DFT results

SrCo₂Al₃ (space group P6/mmm, #191) was studied in DFT (PBEsol), where its wavenumber of the lowest-lying optical phonon at the Brillouin zone centre (negative if imaginary) equals 108.9 cm^-1.

Sr₂HfO₄ (space group Pbam, #55) (+3% biaxial strain in (001), no Poisson relaxation) was studied in DFT (PBEsol), where its wavenumber of the lowest-lying optical phonon at the Brillouin zone centre (negative if imaginary) equals 48.57 cm^-1.

Within DFT (r2SCAN), CaSrSi (space group F-43m, #216) is found to have a wavenumber of the lowest-lying optical phonon at the Brillouin zone centre (negative if imaginary) of 157.5 cm^-1, a directionally averaged lattice thermal conductivity κL at 300 K of 5.818 W/(m·K) and a mean κ_lat of the monoisotopic crystal at T = 300 K of 5.859 W/(m·K).

Within GFN1-xTB (tight binding), cooperite (PtS) ((100) plane strained biaxially by -4.5%) is found to have a wavenumber of the lowest-lying optical phonon at the Brillouin zone centre (negative if imaginary) of 73.87 cm^-1.

Within hybrid DFT (HSE06), Al (space group P6/mmm, #191) is found to have a wavenumber of the lowest-lying optical phonon at the Brillouin zone centre (negative if imaginary) of -76.21 cm^-1.

Within DFT (PBEsol), LiScNiSi (space group F-43m, #216) ((001) plane strained biaxially by +2.4%) is found to have a wavenumber of the lowest-lying optical phonon at the Brillouin zone centre (negative if imaginary) of 199.6 cm^-1.

Within DFT (PBEsol), ordered Mg₀.₂₅Hg₀.₇₅Se₀.₂₅Te₀.₇₅ (space group R3m, #160) (using the MgCd₃SeTe₃ cell parameters) is found to have a wavenumber of the lowest-lying optical phonon at the Brillouin zone centre (negative if imaginary) of 17.62 cm^-1.

Ba2CaB2O6 (space group R-3m) was studied in PET-OMAD-S (machine-learned potential), where its wavenumber of the lowest-lying optical phonon at the Brillouin zone centre (negative if imaginary) equals 50.96 cm^-1.

gamma′-Ni₃Al ((001) plane strained biaxially by -0.8%) was studied in hybrid DFT (HSE06), where its wavenumber of the lowest-lying optical phonon at the Brillouin zone centre (negative if imaginary) equals 215.4 cm^-1.

Ca₂TiO₄ (space group Pbam, #55) was studied in SevenNet-0 (machine-learned potential), where its wavenumber of the lowest-lying optical phonon at the Brillouin zone centre (negative if imaginary) equals -210.1 cm^-1.

Within DFT (r2SCAN), ordered Cd₀.₄Hg₀.₆Se (space group R3m, #160) is found to have a wavenumber of the lowest-lying optical phonon at the Brillouin zone centre (negative if imaginary) of 17.18 cm^-1, a directionally averaged lattice thermal conductivity κL at 300 K of 0.889 W/(m·K), a κL perpendicular to c at 300 K of 1.029 W/(m·K) and a mean κ_lat of the monoisotopic crystal at T = 300 K of 0.892 W/(m·K).

Bi2Ge2O7 (space group C2/m) (at 12 GPa) was studied in DFT (PBEsol), where its wavenumber of the lowest-lying optical phonon at the Brillouin zone centre (negative if imaginary) equals 50.66 cm^-1, its ⟨ε∞⟩ equals 5.509 and its polarization-averaged long-wavelength refractive index equals 2.347.

Within optB88-vdW, B11 TiAg (space group P4/nmm) is found to have a wavenumber of the lowest-lying optical phonon at the Brillouin zone centre (negative if imaginary) of 89.03 cm^-1.

ZrTe₂S₆ (space group C2/m, #12) was studied in r²SCAN+D3(BJ), where its wavenumber of the lowest-lying optical phonon at the Brillouin zone centre (negative if imaginary) equals -58.45 cm^-1.

Within DFT (PBEsol), 3R-CuAlO₂ is found to have a wavenumber of the lowest-lying optical phonon at the Brillouin zone centre (negative if imaginary) of 153.4 cm^-1.

Within MACE-MPA-0 (machine-learned potential), ordered Cd₀.₆₂₅Mg₀.₃₇₅Se₀.₅Te₀.₅ (space group R3m, #160) is found to have a wavenumber of the lowest-lying optical phonon at the Brillouin zone centre (negative if imaginary) of 15.38 cm^-1.

Within rev-vdW-DF2, gamma-InSe (space group R3m) (at 1.5 GPa) is found to have a wavenumber of the lowest-lying optical phonon at the Brillouin zone centre (negative if imaginary) of 39.05 cm^-1.

Within DFT (r2SCAN), MgAs2 (space group I4122) is found to have a wavenumber of the lowest-lying optical phonon at the Brillouin zone centre (negative if imaginary) of 84.86 cm^-1, a directionally averaged lattice thermal conductivity κL at 300 K of 7.186 W/(m·K), a κL perpendicular to c at 300 K of 6.110 W/(m·K), a lattice contribution to the c-axis thermal conductivity at 300 K of 9.336 W/(m·K) and a mean κ_lat of the monoisotopic crystal at T = 300 K of 7.250 W/(m·K).

Within DFT (r2SCAN), Ta₃Ni (space group P4/mmm, #123) is found to have a wavenumber of the lowest-lying optical phonon at the Brillouin zone centre (negative if imaginary) of 104.5 cm^-1.

FePt₂Ni (space group P4/mmm, #123) was studied in DFT (r2SCAN), where its wavenumber of the lowest-lying optical phonon at the Brillouin zone centre (negative if imaginary) equals 103.2 cm^-1.

Within DFT-LDA, ordered In₀.₅Al₀.₅BP₂ (space group Pmm2, #25) (at p = 10 GPa) is found to have a wavenumber of the lowest-lying optical phonon at the Brillouin zone centre (negative if imaginary) of 74.44 cm^-1.

Within DFT (r2SCAN), Ni₃C (space group R-3c, #167) ((0001) plane strained biaxially by +1.2%) is found to have a wavenumber of the lowest-lying optical phonon at the Brillouin zone centre (negative if imaginary) of 129.8 cm^-1.

ordered InP₀.₅As₀.₅ (space group I-42d, #122) was studied in DFT (r2SCAN), where its wavenumber of the lowest-lying optical phonon at the Brillouin zone centre (negative if imaginary) equals 59.68 cm^-1, its directionally averaged lattice thermal conductivity κL at 300 K equals 39.52 W/(m·K), its κL perpendicular to c at 300 K equals 38.41 W/(m·K), its lattice contribution to the c-axis thermal conductivity at 300 K equals 41.75 W/(m·K) and its mean κ_lat of the monoisotopic crystal at T = 300 K equals 39.64 W/(m·K).

RbNaO (space group F-43m, #216) was studied in SevenNet-0 (machine-learned potential), where its wavenumber of the lowest-lying optical phonon at the Brillouin zone centre (negative if imaginary) equals 109.8 cm^-1.

SrRhGe₃ (space group I4mm, #107) (at p = 5 GPa) was studied in hybrid DFT (HSE06), where its wavenumber of the lowest-lying optical phonon at the Brillouin zone centre (negative if imaginary) equals 108.8 cm^-1.

Within DFT (r2SCAN), Ca2PF (space group Pmmn) (+2% biaxial strain in the (001) plane) is found to have a wavenumber of the lowest-lying optical phonon at the Brillouin zone centre (negative if imaginary) of 91.94 cm^-1.

Zr₂Sn₂PtS₁₀ (space group P-3m1, #164) (at p = 1 GPa) was studied in PET-OMat-S+D3(BJ) (machine-learned potential), where its wavenumber of the lowest-lying optical phonon at the Brillouin zone centre (negative if imaginary) equals 19.77 cm^-1.

Within hybrid DFT (HSE06), Ta₂NiAl₃ (space group R-3m, #166) is found to have a wavenumber of the lowest-lying optical phonon at the Brillouin zone centre (negative if imaginary) of 122.2 cm^-1.

SnSe₂ (space group R-3m, #166) (using the ZrSe₂ cell parameters) was studied in DFT-LDA, where its wavenumber of the lowest-lying optical phonon at the Brillouin zone centre (negative if imaginary) equals 109.4 cm^-1.

MnRh₂Ga (space group Fm-3m, #225) (+0.75% strain applied along the [001] axis) was studied in MACE-MPA-0 (machine-learned potential), where its wavenumber of the lowest-lying optical phonon at the Brillouin zone centre (negative if imaginary) equals 180.6 cm^-1.

Within WC, CsOsF₆ (space group R-3m, #166) is found to have a wavenumber of the lowest-lying optical phonon at the Brillouin zone centre (negative if imaginary) of -72.36 cm^-1.

Within PBE0-1/3, LiThNSe (space group R-3m, #166) (+4.5% shear deformation between [11-20] and [1-100]) is found to have a wavenumber of the lowest-lying optical phonon at the Brillouin zone centre (negative if imaginary) of 85.03 cm^-1.